Simulation summary

Au₂CrPd [P4/mmm, tetragonal], neutral Au on the Cr site (AuCr), 32-atom cell / r²SCAN / density of states within about 0.4 eV of the Fermi level: 0.581 states/eV per atom / spin polarisation near the Fermi level: 69.85 % / net spin moment of the cell: 29.32 μB / largest spin moment on one atom: 3.840 μB
SnGe3Si6 [I-4m2], B substituting for Si (next to 2 Ge and 2 Si), 1 in 30 / SCAN+rVV10 / calculated widest gap near the Fermi level: 0.403 eV / calculated gap between filled and empty levels: 0.000 eV
InNi₃ [P6₃/mmc, hexagonal], (0001)-oriented surface, 6.2 Å film / MACE-MPA-0 (machine-learned potential) / surface energy: 1.46 J/m²
CaNRhSi [P4/nmm, tetragonal], neutral vacancy on the Si sublattice (VSi), 32-atom cell, from the pure elements / GGA-PBEsol / formation energy: 5.76 eV
AlRbS₂ [C2/c, monoclinic] / HSE / volume: 29.2 Å³ per atom
CdRb₂S₄Zn₂ [C2/m, monoclinic], (010)-oriented surface, 5.8 Å film / r²SCAN / surface energy: 0.59 J/m²
BaF₄H₂O₂Te [Pmn2₁, orthorhombic], (100)-oriented surface, 8.2 Å film / HISS / ionization potential: 8.47 eV
InSbSn [R3m, rhombohedral] / r²SCAN / lattice constant a: 4.287 Å / lattice constant c: 33.73 Å / density: 6.593 g/cm³ / mean distance to the nearest neighbour: 3.032 Å / shortest distance between two atoms: 2.968 Å